Computed values

TaMo3As4 in P-6m2 (+2% uniaxial strain along [0001]) was studied in PBE, where its density of states within about 0.2 eV of the Fermi level equals 0.404 states/eV per atom, its energy relative to the unstrained cell equals 5.074 meV/atom and its uniaxial stress, positive in tension equals 4.905 GPa.
fluorite-type ScH2 in Fm-3m was studied in revPBE, where its density of states within about 0.2 eV of the Fermi level equals 0.234 states/eV per atom and its mean Fermi velocity equals 5.613 10⁵ m/s.
ZrTiN2 in P4/mmm was studied in PBE, where its density of states within about 0.2 eV of the Fermi level equals 0.431 states/eV per atom.
Fe6Ru in C2/m, monoclinic (-1.5% uniaxial strain along [010]) was studied in PBEsol, where its density of states within about 0.2 eV of the Fermi level equals 1.012 states/eV per atom, its spin polarisation near the Fermi level equals 22.50 %, its largest spin moment on one atom equals 2.285 μB, its energy relative to the unstrained cell equals 2.150 meV/atom and its uniaxial stress, positive in tension equals -3.830 GPa.
CoMnRuSi in F-43m, cubic was studied in PBEsol, where its density of states within about 0.2 eV of the Fermi level equals 0.529 states/eV per atom, its mean Fermi velocity equals 1.766 10⁵ m/s, its spin polarisation near the Fermi level equals 98.44 %, its shear modulus (Hill average) equals 109.0 GPa, its Young's modulus (Hill average) equals 286.4 GPa and its elastic constant C11 equals 359.2 GPa.
Mo2WNb2 in R-3m, rhombohedral was studied in LAK, where its density of states within about 0.2 eV of the Fermi level equals 0.477 states/eV per atom.
NiPtIr2Si4 in Pm, monoclinic was studied in PBEsol, where its density of states within about 0.2 eV of the Fermi level equals 0.189 states/eV per atom.
Within PBEsol, ordered Mg2InSb0.5As0.5 in P4/mmm, tetragonal (remark: doubtful) is found to have a density of states within about 0.2 eV of the Fermi level of 0.443 states/eV per atom.